Q: What does HSE06 give for the vacancy-nitrogen pair (VLa–NO) in hexagonal lanthanum sesquioxide (charge -3, spin 1/2, on the O site with 6 La at a mean 2.73 Å, about C1 symmetry, nucleus: O with 3 La at 2.28 to 2.31 Å, 3.44 Å from the atom with the most spin, mean of 2 alike)?
A: The principal ¹⁷O hyperfine value (smallest in size) is -0.43 MHz, the principal ¹⁷O hyperfine value (middle in size) is -0.59 MHz, the principal ¹⁷O hyperfine value (largest in size) is -4.96 MHz and the core-polarization part of the isotropic ¹⁷O hyperfine coupling is 1.19 MHz.